[r²SCAN+rVV10] NiP₂Se₇ (space group P1̄): E_f = -0.09 eV per atom
[DFT (r2SCAN)] Ba₃Sn₄Ge₂ (space group Pnma): E_f = -0.61 eV per atom
[DFT (r2SCAN)] TiMn₂SiC₂ (space group P6₃/mmc): E_f = -0.39 eV per atom
[r²SCAN+rVV10] YTaF₈ (space group P2₁): E_f = -3.87 eV per atom
[r²SCAN+rVV10] CrSI (space group Pmmn): E_f = -0.86 eV per atom
[r²SCAN+U+rVV10] anatase TiO2 (space group I41/amd), no spin: E_f = -3.30 eV per atom [experiment: TiO2 (anatase, I41/amd): formation enthalpy = -941.4 kJ/mol (298 K)]
[DFT (r2SCAN)] GeN (space group P3m1): E_f = 0.05 eV per atom
[DFT (r2SCAN)] TaMoCrC (space group P4mm): E_f = -0.31 eV per atom
[DFT (r2SCAN)] TiInC (space group Cmcm): E_f = -0.44 eV per atom
[r²SCAN+U+rVV10] AuVCl₆ (space group P1̄): E_f = -0.88 eV per atom
[DFT (r2SCAN)] Sc₃B₄C (space group Cm): E_f = -0.79 eV per atom
[DFT (r2SCAN)] V₆ZnSn (space group Pmm2): E_f = 0.03 eV per atom